Simulation summary

Crystal  Symmetry  System  Functional  Remark  Result
unsupported (111) nanosheet comprising 5 cationic layers of orthorhombic Pca21-HfO₂  -  polar axis c, with 1 × (Cl⁻ added on the positive face and H⁺ added on the negative face) per 45 Å² cell  PBEsol on r2SCAN+rVV10 geometries  not checked against measurements  surface energy (mean of both faces, relative to the crystal and free HCl at 0 K) 0.95 J/m²; energy relative to the bulk monoclinic (P21/c) phase and free HCl at 0 K 326.4 meV per cation; energy of the crystal that it was cut from relative to the bulk monoclinic (P21/c) phase 60.0 meV per cation; energy change from the bare film (per pair of charges put on the faces, taking up HCl, negative if favorable) -2.645 eV
iridium (Ir)  Fm3̄m  (701) slab, unreconstructed, vicinal to (100)  r2SCAN+rVV10 on rescaled PBEsol geometries  not checked against measurements  surface energy 3.65 J/m²
unsupported (010) nanosheet comprising 6 cationic layers of orthorhombic Pca21-ZrO₂  -  polar axis c, with 2 HF taken up on each face per 27 Å² cell  r2SCAN+rVV10  not checked against measurements  surface energy (mean of both faces, relative to the crystal and free HF at 0 K) -0.81 J/m²; energy relative to the bulk monoclinic (P21/c) phase and free HF at 0 K -191.5 meV per cation; energy of the crystal that it was cut from relative to the bulk monoclinic (P21/c) phase 34.8 meV per cation; energy change from the bare film (per HF taken up, negative if favorable) -2.430 eV
freestanding Ga₂O₃ membrane with (001) faces and 3 cation layers, taken from the β polymorph (C2/m)  -  indexed on a 12.2 × 3.0 × 5.8 Å cell, bare  r2SCAN on r2SCAN+rVV10 geometries  not checked against measurements; it may have no barrier to the lower form; only metastable  surface energy (mean of both faces) 1.69 J/m²; energy relative to the bulk β (C2/m) phase 652.8 meV per cation; magnitude of the difference between its faces' vacuum levels 0.10 eV
unsupported (010) nanosheet comprising 4 cationic layers of orthorhombic Pca21-Hf₀.₅Zr₀.₅O₂  -  polar axis c, Hf and Zr in alternate planes, with 2 H2O taken up on each face per 27 Å² cell  r2SCAN on r2SCAN+rVV10 geometries  the same calculation in r2SCAN+rVV10 missed its lab check  surface energy (mean of both faces, relative to the crystal and free H2O at 0 K) -0.14 J/m²; energy change from the bare film (per H2O taken up, negative if favorable) -1.727 eV
7-cation-layer free-standing (0001) slab of hexagonal wurtzite AlN (P63mc)  -  2×2 cell, with 3 × (OH⁻ added on the positive face and H⁺ added on the negative face) per 33 Å² cell  r2SCAN on r2SCAN+rVV10 geometries  not checked against measurements  surface energy (mean of both faces, relative to the crystal and free H2O at 0 K) -0.14 J/m²; energy relative to the bulk wurtzite (P63mc) phase and free H2O at 0 K -21.6 meV per cation; energy change from the bare film (per pair of charges put on the faces, taking up H2O, negative if favorable) -5.583 eV
(110)-cut slab of alpha-PbO₂-type GeO₂ (Pbcn) with 4 cationic layers and vacuum on both sides  -  indexed on a 4.3 × 5.3 × 4.8 Å cell, bare  one-shot HSE06 on r2SCAN+rVV10 orbitals and geometries  not checked against measurements  surface energy (mean of both faces) 1.29 J/m²; energy relative to the bulk rutile (P42/mnm) phase 444.8 meV per cation; energy of the crystal that it was cut from relative to the bulk rutile (P42/mnm) phase 115 meV per cation
freestanding anatase (I41/amd) TiO₂ (112) slab with 6 cation layers  -  with 3 H2O taken up on each face per 29 Å² cell  HSE06 on r2SCAN+rVV10 geometries  the same calculation in r2SCAN+rVV10 missed its lab check  surface energy (mean of both faces, relative to the crystal and free H2O at 0 K) -0.46 J/m²; energy change from the bare film (per H2O taken up, negative if favorable) -0.810 eV